1. Ir2ZnAl (P42/mmc): hybrid DFT (HSE06) calculated electronic band gap 0.00 eV
2. C6H11NO2 (P-1), +0.5% uniaxial strain along [010]: PET-MAD-S 1.6+D3(BJ) (machine-learned potential) (remark: doubtful: a label or description may not fit the structure that was computed) axial stress under uniaxial loading (tensile positive) 0.019 GPa
3. Ni3GeS4 (Pmm2): AM05 (remark: doubtful: it includes the strain energy of another functional's geometry) E_form -0.29 eV atom⁻¹
4. PtNi4 (I4/m), +1.6% biaxial strain in the (001) plane: DFT (LDA) mean density of states in a window of roughly ±0.2 eV centred on EF 1.600 states/eV per atom, electron spin polarization in an energy window around EF -71.68 %, largest on-site spin moment 0.622 Bohr magnetons
5. Hf2TaCo9 (R-3m), biaxially strained by +2.25% in the (0001) plane: LAK mean density of states in a window of roughly ±0.4 eV centred on EF 1.357 states/eV per atom
6. Fe2Ni9Pb (P4/mmm): DFT-PBEsol E_form 0.01 eV atom⁻¹
7. MnFeSe2 (P-4m2), -1.5% uniaxial strain along [001]: rev-vdW-DF2 atomic volume 17.9 Å^3/atom
8. ordered W0.8Mo0.2N (P-6m2), (11-20) biaxial strain, ε∥ = -1.5%, ε⊥ = 0: DFT (r2SCAN) mean density of states in a window of roughly ±0.2 eV centred on EF 0.504 states/eV per atom, ΔE vs. the undeformed cell 14.89 meV per atom, average in-plane stress (tensile positive) -15.61 GPa
9. C16H16N2Te4 (P-1): HSE06+D3(BJ) calculated electronic band gap 1.22 eV
10. Cu3AgZn2Si2Te8 (C2), biaxially strained by +0.5% in the (010) plane: DFT (r2SCAN) lattice constant a 8.560 Å, unit cell dimension b 11.99 Å, c 8.573 Å, D_calc 5.684 g/cm^3, mean nearest-neighbor separation 2.581 Å, minimum first-shell distance around Cu 2.546 Å
11. Pb6CdSnSe8 (P2/m): hybrid DFT (HSE06) calculated direct band gap 0.487 eV
12. Ni5GaP (P4/mmm): OFR2 E_form -0.46 eV atom⁻¹
13. Y2SO6 (I-42m): DFT (LDA) (remark: doubtful: it includes the strain energy of another functional's geometry) E_form -3.09 eV atom⁻¹
14. W3NbS2Se4Te2 (P3m1): HSE06+D3(BJ) (remark: doubtful: it includes the strain energy of another functional's geometry) E_form -0.61 eV atom⁻¹
15. C54 TiGe2, +1.5% axial strain in the [010] direction: optB88-vdW mean density of states in a window of roughly ±0.2 eV centred on EF 0.374 states/eV per atom
16. CdSnSTe (P4/mmm): DFT (r2SCAN) calculated electronic band gap 0.00 eV
17. YScAl4N6 (Pm), +2.4% axial strain in the [001] direction: DFT-PBEsol hole eff. mass (directional harmonic avg.) 0.460 m_0, ΔE vs. the undeformed cell 7.968 meV per atom, axial stress under uniaxial loading (tensile positive) 10.74 GPa
18. C3H9In (P42/n): PET-OMat-S+D3(BJ) (machine-learned potential) (remark: without LO-TO splitting) highest Γ-point phonon frequency 3092 cm^-1
19. NaCd2InS4 (Amm2): DFT (r2SCAN) calculated electronic band gap 0.58 eV
20. La2NBi (P4/nmm): AM05 calculated electronic band gap 0.00 eV
21. Cr3Rh4 (I4/mmm), (001) biaxial strain, ε∥ = +3%, ε⊥ = 0: DFT (r2SCAN) calculated electronic band gap 0.00 eV
22. Cu3Sn (P63/mmc), applied [0001]–[11-20] shear of +1.5%: PET-OMat-S (machine-learned potential) ΔE vs. the undeformed cell 0.496 meV per atom, shear stress σs 0.761 GPa
23. Ti2NiF9 (P-3m1): CHGNet 0.3.0 (machine-learned potential) lowest ω_opt(Γ) (< 0 if imaginary) 53.88 cm^-1
24. ZrTa6Nb2 (P-3m1): PET-OMat-S (machine-learned potential) (remark: without LO-TO splitting) highest Γ-point phonon frequency 178 cm^-1